Simulation summary

Q: What does r2SCAN meta-GGA give for Li2AuSn (F-43m) (r2SCAN structure)?
A: The product ρλ of resistivity and mean free path (constant mean free path) is 12.0 ×10⁻¹⁶ Ω m².

Task: estimate the GGA-PBEsol result for PbZn5La2 (Cmcm, No. 63) (structure optimized with r2SCAN, axes chosen so that b > c > a).
Answer: product ρλ of resistivity and mean free path (constant mean free path, along a) 18.9 ×10⁻¹⁶ Ω m², product ρλ of resistivity and mean free path (constant mean free path, along b) 39.4 ×10⁻¹⁶ Ω m², product ρλ of resistivity and mean free path (constant mean free path, along c) 28.0 ×10⁻¹⁶ Ω m² and product ρλ of resistivity and mean free path (constant mean free path, from the conductivity's mean over directions) 26.3 ×10⁻¹⁶ Ω m²

Task: estimate the LAK result for Sc3As2 (Pnma) (r2SCAN structure, axes b < a < c).
Answer: product ρλ of resistivity and mean free path (constant mean free path, along a) 78.5 ×10⁻¹⁶ Ω m², product ρλ of resistivity and mean free path (constant mean free path, along b) 16.8 ×10⁻¹⁶ Ω m², product ρλ of resistivity and mean free path (constant mean free path, along c) 56.6 ×10⁻¹⁶ Ω m² and product ρλ of resistivity and mean free path (constant mean free path, from the conductivity's mean over directions) 33.4 ×10⁻¹⁶ Ω m²

Q: What does HSE06 hybrid DFT give for NaSn5 (P-421m) (r2SCAN structure)?
A: The product ρλ of resistivity and mean free path (constant mean free path, along a) is 21.0 ×10⁻¹⁶ Ω m², the product ρλ of resistivity and mean free path (constant mean free path, along c) is 384 ×10⁻¹⁶ Ω m² and the product ρλ of resistivity and mean free path (constant mean free path, from the conductivity's mean over directions) is 30.7 ×10⁻¹⁶ Ω m².